PBE gives a (101̄1)-oriented surface of hexagonal GeSb₂Te₄ (R3̄m) (3.7-Å-thick slab) (remark: doubtful) a density of states within about 0.2 eV of the Fermi energy of 0.510 states/eV per atom.
LDA gives a (001)-oriented surface of Ti₃CuAl₂ (P2/m) (6.8-Å-thick slab) a density of states within about 0.2 eV of the Fermi energy of 1.396 states/eV per atom and a largest single-site spin moment (m_max) of 0.000 Bohr magnetons.
PBE gives SrAlGe (P6̄m2) a density of states within about 0.2 eV of the Fermi energy of 0.421 states/eV per atom and a mean Fermi speed of 5.960 10⁵ m/s.
PBE+rVV10L predicts that Nb₂SC MAX phase has a density of states within about 0.2 eV of the Fermi energy of 0.408 states/eV per atom.
LDA gives a (112̄0)-oriented surface of RuIr (R3̄m) (6.7-Å-thick slab) a density of states within about 0.2 eV of the Fermi energy of 1.340 states/eV per atom.
vdW-DF predicts that a nanosheet of HfTaSSe₃ (Cm) (2 layers thick) has a density of states within about 0.2 eV of the Fermi energy of 0.356 states/eV per atom.
PW91 predicts that a (101)-oriented surface of CuO (P4₂/mmc) (7.7-Å-thick slab) has a density of states within about 0.2 eV of the Fermi energy of 0.701 states/eV per atom.
PBEsol predicts that a (111)-oriented surface of L12 ScPd₃ (Pm3̄m) (9.1-Å-thick slab) has a density of states within about 0.2 eV of the Fermi energy of 0.689 states/eV per atom.
PBE predicts that a (112̄0)-oriented surface of ZrTiC₂ (R3̄m) (6.4-Å-thick slab) (remark: doubtful) has a density of states within about 0.2 eV of the Fermi energy of 0.186 states/eV per atom.
LDA predicts that a (110)-oriented surface of CuSnP₂ (I4̄2d) (3.9-Å-thick slab) has a density of states within about 0.2 eV of the Fermi energy of 0.620 states/eV per atom.
revPBE+D3(BJ) gives the (110) surface of AuIn (P4/mmm) (7.8 Å film) (remark: doubtful) a density of states within about 0.2 eV of the Fermi energy of 0.312 states/eV per atom.
PBE gives a (112̄0)-oriented surface of AlB₂ (P6/mmm) (7.5-Å-thick slab) a density of states within about 0.2 eV of the Fermi energy of 0.176 states/eV per atom.